rev-vdW-DF2 run on orthorhombic Mo1 S1 Te1 (Pmmn), 2D form, layer count 1 finished: computed energy band gap = 1.24 eV
DFT-HSE06 run on Br1 Cs1, (10-10)-oriented slab, thickness ≈ 13 Å finished: computed energy band gap = 4.78 eV
DFT-HSE06 run on AgIn4 (I4/m), (001) surface, 7.3 Å film finished: computed energy band gap = 0.00 eV
TASK run on monoclinic Br4 Cr1 Li1 (P2/m) finished: computed energy band gap = 1.01 eV
r2SCAN+D3(BJ) run on triclinic Cu1 F12 V2 (P-1) finished: computed energy band gap = 1.15 eV
DFT-HSE06 run on ScCo6Ge4Si2 (P6/mmm) finished: computed energy band gap = 0.00 eV
DFT-PBEsol run on tetragonal Ce1 Ge1 Ti1 (I4/mmm), (100) surface, 4.0 Å slab finished: computed energy band gap = 0.00 eV [experiment: bulk Ce1 Ge1 Ti1 (tetragonal, P4/nmm): band gap = 0 eV (a metal, no gap)]
MS0 run on tetragonal Al1 Au2 Ti1 (P4/mmm), (110) surface, 4.3 Å slab finished: computed energy band gap = 0.00 eV
DFT-PBEsol run on tetragonal O2 Pb1 (I4/m), (100) surface, 11.2 Å slab (remark: doubtful: the gap is so narrow that the bands may be crossed or inverted) finished: computed energy band gap = 0.14 eV [experiment: bulk O2 Pb1 (β, P42/mnm): optical gap = 1.7 eV]
HISS run on tetragonal Mn1 Si2 (I4/mmm), (001) surface, 7.3 Å slab finished: computed energy band gap = 0.00 eV
DFT-PBEsol run on hexagonal As1 C2 Si1 Ti4 (P-6m2) finished: computed energy band gap = 0.00 eV
DFT-HSE06 run on In5Bi (R32), (10-10) surface, 9.9 Å film finished: computed energy band gap = 0.00 eV